First-principles data

Q: What does rev-vdW-DF2//r2SCAN+rVV10 give for the etch step (*CH2)SiF2(CH3) + HF(g) + NH3(g) → *CH3 + NH3(g) + SiF3(CH3)(g) (HF breaking the last Si-C back bond, with NH3 as the proton's relay) on SiO$_{2}$(101) surface in the α-cristobalite phase with a silanol number of 4.9 OH/nm² (single silanols) (A$_{cell}$ = 1.63 nm²) (remark: not checked against measurements; a lower adsorbed state, with the proton already passed, may exist)?
A: The total binding energy of the two coadsorbed reactants relative to the free molecules and surface (negative if bound) is -1.47 eV.

Task: estimate the ωB97M-V//r2SCAN+rVV10 result for the etch step (*Ge)2(*SiH)SiF + HF(g) + H2O(g) → (*Ge)2SiF2 + *SiH2 + H2O(g) (HF breaking the Si-Si dimer bond, with H2O as the proton's relay; Ge in place of two of the site's Si neighbours) on Si(100)(2×1)-H, one H atop each dimer atom (1.18 nm² slab cell) (remark: not checked against measurements).
Answer: total binding energy of the two co-adsorbed molecules before reaction (negative if bound) -0.77 eV, ΔE$_{r}$ from isolated reactants to desorbed products -1.65 eV, final-state energy before desorption, relative to the separated reactants -1.89 eV and product desorption energy 0.24 eV